monoclinic CuO5Ti2 [C2/c, #15] by r2SCAN+U → E_form -2.62 eV/atom
G-phase Al12Mn by r2SCAN → E_form -0.07 eV/atom